Calculated properties

crystal	symmetry	method	result
Zn₁₀Cu₂La	Fmmm	r²SCAN	real part of the dielectric function at 633 nm -12; dielectric loss factor ε″ at 633 nm wavelength 32
Ga₂Pd₃Mg₃	Cmcm	r²SCAN	mean Mg Bader volume 6.3 Å³; mean Pd Bader volume 26.9 Å³; mean Ga Bader volume 18.3 Å³